formula  system  theory  remark  thermochemical threshold at 0 K [eV]
F⁻ + GaFI⁺ ion-pair channel of gas-phase GaF2I under electron impact  -  B2GP-PLYP-D3(BJ)//ωB97X-D3(BJ)  not checked against measurements  9.79
gas-phase dissociative ionization e⁻ + Ir(MeCp)(cod) → Ir(MeCp) + cod⁺ + 2 e⁻  cod: 1,5-cyclooctadiene  r2SCAN-D4//ωB97X-D3(BJ)  not checked against measurements  13.53
the gas-phase dissociative ionization e⁻ + YF2 → YF⁺ + F + 2 e⁻  -  r2SCAN-D4//ωB97X-D3(BJ)  not checked against measurements  12.92
the gas-phase dissociative ionization e⁻ + CoCl2(PH3) → CoCl2 + PH3⁺ + 2 e⁻  -  CCSD(T)//ωB97X-D3(BJ)  not checked against measurements  10.48
gas-phase dissociative electron attachment e⁻ + Al(OEt)2 → Al(OEt) + OEt⁻  -  r2SCAN-D4//ωB97X-D3(BJ)  not checked against measurements  1.27
reaction WF(OH)(g) + e⁻ → WF(g) + OH⁻(g)  -  B2GP-PLYP-D3(BJ)//ωB97X-D3(BJ)  not checked against measurements; a ground state's spin is unsure  3.85
gas-phase dissociative ionization e⁻ + Mo(NtBu)(OH)2 → Mo(OH)2⁺ + NtBu + 2 e⁻  -  r2SCAN-D4//ωB97X-D3(BJ)  not checked against measurements; a ground state's spin is unsure  11.66
gas-phase ion-pair formation e⁻ + ZnMe(NCO) → Zn(NCO)⁻ + CH3⁺ + e⁻  -  PBE0-D3(BJ)//ωB97X-D3(BJ)  not checked against measurements  11.06